Within PBEsol, Ti4Pt4Si3Ge in P-43m is found to have an electron effective mass m* of 0.53 m0.

Within r2SCAN+D3(BJ)-ATM, orthorhombic aluminum orthoniobate in Pnc2, No. 30 (remark: doubtful) is found to have an electron effective mass m* of 3.19 m0.

rhombohedral Li4SrBi2 in R-3m, No. 166 was studied in r2SCAN, where its electron effective mass m* equals 0.35 m0.

Zn2CdHg3O6 in P1 was studied in HSE06, where its electron effective mass m* equals 0.08 m0.

ScBr2Cl in C2/m was studied in LDA (remark: doubtful), where its electron effective mass m* equals 1.26 m0.

Within PBEsol+D3(BJ), tetragonal BeCu2Cl4 in I-42m, No. 121 is found to have an electron effective mass m* of 0.33 m0.

Within SCAN+rVV10, monoclinic ordered InSe0.25S0.75 in Cm, No. 8 (remark: doubtful: the cell isn't fully relaxed) is found to have an electron effective mass m* of 0.15 m0.

Al2SnS in I-42d was studied in r2SCAN, where its electron effective mass m* equals 0.33 m0.

Within HSE06, tetragonal Na2TlPS4 in I-42m, No. 121 (remark: doubtful) is found to have an electron effective mass m* of 0.57 m0.

Within r2SCAN, rhombohedral Pb5ZnS3Se3 in R3, No. 146 is found to have an electron effective mass m* of 0.55 m0.

tetragonal Li7O2Cl3 in I4/mmm, No. 139 was studied in vdW-DF3-opt1, where its electron effective mass m* equals 0.55 m0.

monoclinic ScGe2SbSeS4 in Cm, No. 8 was studied in PBEsol (remark: doubtful), where its electron effective mass m* equals 0.24 m0.

cubic LiZrIrSi in F-43m, No. 216 was studied in HSE06, where its electron effective mass m* equals 0.44 m0.

Within PBEsol, Ba2AlTaO6 in Fm-3m is found to have an electron effective mass m* of 0.84 m0.

Within mBJ, KCaSb in P4/nmm is found to have an electron effective mass m* of 0.87 m0.

Within LDA, RbInGeBr6 in P312 is found to have an electron effective mass m* of 0.74 m0.

CsK2InCl6 in R-3 was studied in r2SCAN, where its electron effective mass m* equals 0.79 m0.

monoclinic Sn2ZrF8 in C2/m, No. 12 was studied in rVV10 (remark: doubtful), where its electron effective mass m* equals 1.20 m0.

Within r2SCAN, rhombohedral ScNaSSe in R3m, No. 160 is found to have an electron effective mass m* of 0.97 m0.

Within HSE06, Sc2GeMoO8 in I-4 is found to have an electron effective mass m* of 2.29 m0.

Within LMBJ, cubic LiTaIrGa in F-43m, No. 216 is found to have an electron effective mass m* of 0.35 m0.

rhombohedral MgHg3SeTe3 in R3m, No. 160 was studied in r2SCAN, where its electron effective mass m* equals 0.04 m0.

Within PBEsol, rhombohedral LiIrSe2 in R-3m, No. 166 is found to have an electron effective mass m* of 0.32 m0.

Within HSEsol, monoclinic Li2CuVS3Se in Cm, No. 8 is found to have an electron effective mass m* of 1.83 m0.